Y3Ga0.25Al0.75C (Pm-3m), substitutionally disordered alloy; r2SCAN; formation energy -0.6 eV per atom
thortveitite-type indium disilicate, In-site Sn (SnIn), at the chemical potential limit most favorable to the defect; r2SCAN with HSE06 band edges (remark: further charges may be stable); formation energy with Fermi level in mid gap -0.58 eV
cuprite dicopper oxide, O-site Cl (ClO); HSE06 (remark: shallow levels aren't counted); highest stable charge 1 e
Mg2HgS3 (Fdd2), Fe on Mg's site, site 8a at 0 0 0; HSE06; transition level above valence band (+1/0) 1.08 eV; transition level below conduction band (+1/0) 1.67 eV
CaCd2P2 (P-3m1), (0001) facet, Cd-terminated, with P beneath; r2SCAN; surface energy 0.5 J/m²
ferroelectric orthorhombic hafnium dioxide, Sr-Zr pair (SrHf–ZrHf); PBE0 (remark: the host may rearrange around Sr_Hf–Zr_Hf(+2); the host may rearrange around Sr_Hf–Zr_Hf(+1)); transition level above valence band (+2/+1) 0.94 eV
Sr2YAlTe5 (Cmc21), interstitial H, in the growth that favours it most; r2SCAN+rVV10 with HSE06 band edges; formation energy with Fermi level at valence band top (charge +1) 0.88 eV; formation energy with Fermi level at valence band top (charge -1) 2.45 eV
tin(IV) iodate (Sn(IO3)4) (P-1), interstitial H (H_i); r2SCAN+rVV10 with HSE06 band edges (remark: further charges may be stable); zero phonon line (hole capture at charge -1) 2.74 eV; relaxation energy (hole capture at charge -1) 1.25 eV; mean phonon energy (hole capture at charge -1) 49 meV; classical barrier to nonradiative capture (hole capture at charge -1) 0.44 eV; emission peak if radiative (hole capture at charge -1) 1.49 eV; emission width at 300 K (hole capture at charge -1) 0.68 eV